DFT results

HfCl$_4$ [C2/c, no. 15] / r2SCAN+rVV10 / E$_{coh}$ (SOC): 4.45 eV atom⁻¹ [measured: HfCl4 (P2/c): cohesive energy = 4.33 eV per atom (heats of formation)]
Ca$_2$HfZrN$_4$ [P2/m, no. 10] / r2SCAN meta-GGA / E$_{coh}$ (SOC): 6.16 eV atom⁻¹
CuIrS2 [P2/m] / r2SCAN meta-GGA / E$_{coh}$ (SOC): 4.38 eV atom⁻¹
K$_3$TaO$_4$ [I$\bar{4}$2m, no. 121] / r2SCAN meta-GGA / E$_{coh}$ (SOC): 5.09 eV atom⁻¹
Rb$_2$LiIrF$_6$ [Fm$\bar{3}$m, no. 225] / r2SCAN meta-GGA / E$_{coh}$ (SOC): 4.04 eV atom⁻¹
Rb$_4$PtO$_2$ [R$\bar{3}$m, no. 166] / r2SCAN+rVV10 / E$_{coh}$ (SOC): 3.00 eV atom⁻¹
LaIrO$_5$ [P$\bar{1}$, no. 2] / r2SCAN meta-GGA / E$_{coh}$ (SOC): 5.15 eV atom⁻¹
La$_2$TaON$_3$ [Immm, no. 71] / r2SCAN meta-GGA / E$_{coh}$ (SOC): 6.66 eV atom⁻¹
OsC$_4$O$_4$Cl$_2$ [P4$_2$/mnm, no. 136] / r2SCAN+rVV10 / E$_{coh}$ (SOC): 5.60 eV atom⁻¹
CaTa$_2$O(P$_4$O$_{13}$)(P$_2$O$_7$) [C2/m, no. 12] / r2SCAN meta-GGA / E$_{coh}$ (SOC): 5.87 eV atom⁻¹
Magnus' green salt (Pt(NH$_3$)$_2$Cl$_2$) / r2SCAN+rVV10 / E$_{coh}$ (SOC): 3.45 eV atom⁻¹
PtS$_2$Cl$_8$ [P2$_1$/c, no. 14] / r2SCAN+rVV10 / E$_{coh}$ (SOC): 2.51 eV atom⁻¹
Rb$_4$IrO$_4$ [C2/m, no. 12] / r2SCAN meta-GGA / E$_{coh}$ (SOC): 3.65 eV atom⁻¹
Rb$_2$PtC$_2$ [P$\bar{3}$m1, no. 164] / r2SCAN meta-GGA / E$_{coh}$ (SOC): 4.51 eV atom⁻¹
WO(P$_2$O$_7$) [P2$_1$/c, no. 14] / r2SCAN meta-GGA / E$_{coh}$ (SOC): 5.61 eV atom⁻¹
ZrW$_2$O$_8$ [C2/m, no. 12] / r2SCAN+rVV10 / E$_{coh}$ (SOC): 6.73 eV atom⁻¹